I + Ta system (two neutral atoms in free space), lowest electronic state found, relative to the separated-atom limit / scalar-relativistic LDA (remark: not checked against measurements) / V(r = 0.9 Å) 465.2 eV / V(r = 1 Å) 297.4 eV
Co + Pt system (two neutral atoms in free space), lowest electronic state found, relative to the separated-atom limit / scalar-relativistic LDA (remark: not checked against measurements) / V(r = 0.8 Å) 415.5 eV / V(r = 0.9 Å) 242.3 eV
Mg + Tc system (two neutral atoms in free space), lowest electronic state found, relative to the separated-atom limit / scalar-relativistic r2SCAN (remark: not checked against measurements) / V(r = 0.5 Å) 1016.2 eV / V(r = 0.6 Å) 564.8 eV / V(r = 0.7 Å) 340.6 eV / V(r = 0.8 Å) 217.8 eV
Kr + Ta system (two neutral atoms in free space), lowest electronic state found, relative to the separated-atom limit / scalar-relativistic PBE0 (remark: not checked against measurements; lacks spin-orbit coupling, which matters here) / V(r = 1.1 Å) 143.0 eV / V(r = 1.2 Å) 95.08 eV / V(r = 1.3 Å) 63.78 eV / V(r = 1.4 Å) 43.09 eV / V(r = 1.5 Å) 29.20 eV / V(r = 1.6 Å) 19.85 eV
Sc + In system (two neutral atoms in free space), lowest electronic state found, relative to the separated-atom limit / scalar-relativistic LDA (remark: not checked against measurements) / V(r = 0.7 Å) 577.5 eV / V(r = 0.8 Å) 348.8 eV / V(r = 0.9 Å) 221.7 eV / V(r = 1 Å) 146.0 eV / V(r = 1.1 Å) 97.94 eV / V(r = 1.2 Å) 66.25 eV
Si + Tl system (two neutral atoms in free space), lowest electronic state found, relative to the separated-atom limit / scalar-relativistic r2SCAN (remark: not checked against measurements) / V(r = 0.6 Å) 930.9 eV / V(r = 0.7 Å) 560.6 eV / V(r = 0.8 Å) 348.1 eV / V(r = 0.9 Å) 217.2 eV
Al + Cu system (two neutral atoms in free space), lowest electronic state found, relative to the separated-atom limit / scalar-relativistic LDA (remark: not checked against measurements) / V(r = 0.2 Å) 7187.8 eV / V(r = 0.25 Å) 4564.6 eV / V(r = 0.3 Å) 2978.4 eV / V(r = 0.35 Å) 2013.4 eV / V(r = 0.4 Å) 1403.5 eV / V(r = 0.45 Å) 1004.1 eV
I + Ba system (two neutral atoms in free space), lowest electronic state found, relative to the separated-atom limit / scalar-relativistic ωB97M-V (remark: not checked against measurements) / V(r = 0.8 Å) 812.3 eV / V(r = 0.9 Å) 526.1 eV / V(r = 1 Å) 348.2 eV / V(r = 1.1 Å) 238.7 eV / V(r = 1.2 Å) 168.0 eV / V(r = 1.3 Å) 120.2 eV
Ti + Mn system (two neutral atoms in free space), lowest electronic state found, relative to the separated-atom limit / scalar-relativistic LDA (remark: not checked against measurements) / V(r = 1.8 Å) -4.327 eV
C + Hg system (two neutral atoms in free space), lowest electronic state found, relative to the separated-atom limit / scalar-relativistic Hartree-Fock (remark: not checked against measurements) / V(r = 0.5 Å) 773.7 eV / V(r = 0.6 Å) 436.3 eV / V(r = 0.7 Å) 250.4 eV / V(r = 0.8 Å) 147.8 eV / V(r = 0.9 Å) 90.06 eV / V(r = 1 Å) 56.50 eV
an isolated pair of neutral Li and Ru atoms, lowest electronic state found, relative to the separate atoms / scalar-relativistic CCSD(T) (remark: not checked against measurements) / V(r = 1.4 Å) 3.464 eV / V(r = 1.5 Å) 2.001 eV / V(r = 1.6 Å) 0.986 eV / V(r = 1.8 Å) -0.381 eV / V(r = 2 Å) -1.163 eV
an isolated pair of neutral Cl and Fe atoms, lowest electronic state found, relative to the separate atoms / scalar-relativistic Hartree-Fock (remark: not checked against measurements) / V(r = 0.5 Å) 867.5 eV / V(r = 0.6 Å) 505.1 eV / V(r = 0.7 Å) 290.5 eV / V(r = 0.8 Å) 168.1 eV / V(r = 0.9 Å) 103.6 eV / V(r = 1 Å) 67.62 eV